* ramsdellite TiO2 (space group Pnma): DFT-HSE06 net spin moment 0.00 Bohr magnetons per atom
* Ni$_{2}$CoSe$_{4}$ (nickel cobalt selenide) (space group C2/m): DFT-r2SCAN net spin moment 0.00 Bohr magnetons per atom
* Ca$_{47}$VSn$_{16}$O$_{16}$ (calcium vanadium tin oxide) (space group I4/mmm): DFT-r2SCAN (remark: the magnetic order is undecided) net spin moment 0.00 Bohr magnetons per atom
* In4SnS8 (space group R3m): r²SCAN+rVV10 net spin moment 0.00 Bohr magnetons per atom
* Mn$_{3}$InN (manganese indium nitride) (space group Pm$\bar{3}$m): DFT-PBEsol net spin moment 0.00 Bohr magnetons per atom [lab value: saturation moment per atom = 0.618 μB (perovskite, ferromagnetic, per Mn atom)]
* Tl$_{16}$Hg$_{7}$PtTe$_{16}$ (thallium mercury platinum telluride) (space group P1): r²SCAN+rVV10 net spin moment 0.00 Bohr magnetons per atom
* Cr3Si-type V$_{3}$Ni: r²SCAN+rVV10 net spin moment 0.00 Bohr magnetons per atom
* Cr8Ru (space group I4/mmm): DFT-PBEsol (remark: the magnetic order is undecided) net spin moment 0.00 Bohr magnetons per atom